intermetallic AuNiIn in F4̄3m; LDA (remark: without LO-TO splitting); top zone-centre optical mode: 188 1/cm
intermetallic Mn₂FeAl₃ in P4/mmm; PBEsol; volume: 12.2 Å^3/atom